Computed values

| compound | case | theory | remark | gallium-71 quadrupolar coupling C_Q [MHz] |
|---|---|---|---|---|
| reduced-density amorphous InGaZnO$_{4}$ (ρ = 5.24 g cm⁻³) | Ga atom (bonded to 4 O; 2.96 Å from the defect) at an O vacancy holding two H (charge 0; as two H on metals; the missing O was bonded to 2 Ga and 1 Zn; nearest metals Ga at 1.9 Å, Zn at 2.1 Å, Ga at 2.2 Å, In at 3.4 Å and Ga at 3.7 Å) | LAK on r2SCAN geometries | such values missed their lab check; a learned potential made the glass | -18.1 |